DFT results

## gas-phase reaction Ni(acac)2 → Ni(acac) + acac, acac: acetylacetonato
a collision-limit estimate on ωB97M(2)//PBE0-D3(BJ) results
remark: not checked against measurements; a ground state's spin is unsure
log10 of an upper bound on the high-pressure rate constant in s⁻¹ (200 °C): -19.4
log10 of an upper bound on the high-pressure rate constant in s⁻¹ (300 °C): -12.2
log10 of an upper bound on the high-pressure rate constant in s⁻¹ (400 °C): -7.1

## gas-phase reaction SeCl2 → SeCl + Cl
a collision-limit estimate on ωB97M(2)//PBE0-D3(BJ) results
remark: not checked against measurements
log10 of an upper bound on the high-pressure rate constant in s⁻¹ (200 °C): -10.8
log10 of an upper bound on the high-pressure rate constant in s⁻¹ (300 °C): -6.2
log10 of an upper bound on the high-pressure rate constant in s⁻¹ (400 °C): -2.9

## gas-phase reaction Ir(C5Me5)(CO)2 → Ir(C5Me5)(CO) + CO
a collision-limit estimate on CCSD(T)//PBE0-D3(BJ) results
remark: not checked against measurements; a ground state's spin is unsure
log10 of an upper bound on the high-pressure rate constant in s⁻¹ (200 °C): -11.2
log10 of an upper bound on the high-pressure rate constant in s⁻¹ (300 °C): -5.9
log10 of an upper bound on the high-pressure rate constant in s⁻¹ (400 °C): -2.2

## gas-phase reaction In(NMe2)2(OiPr) → In(NMe2)(OiPr) + NMe2
a collision-limit estimate on CCSD(T)//PBE0-D3(BJ) results
remark: not checked against measurements
log10 of an upper bound on the high-pressure rate constant in s⁻¹ (200 °C): -5.8
log10 of an upper bound on the high-pressure rate constant in s⁻¹ (300 °C): -1.3
log10 of an upper bound on the high-pressure rate constant in s⁻¹ (400 °C): 1.9